Simulation summary

| Compound | Case | Functional | Remark | log10(sr) at 300 °C, with sr the reactive sticking coefficient without blocking by the layer |
|---|---|---|---|---|
| Ru(acac)2(CO)2* → Ru(CH3C(O)CHC(CH2)O)(acac)(CO)2* + H* (acac = acetylacetonate) on Ru(0001) with a preadsorbed NH layer of 3.8 per nm² | 1.59 nm² cell, acac: acetylacetonate | harmonic transition-state theory on r2SCAN+rVV10//rev-vdW-DF2 | the same calculation in rev-vdW-DF2 missed its lab check on clean surfaces' barriers; any barrier to entering the layer is left out; may be too fast, as any rise to the separated fragments isn't counted | 0.0 |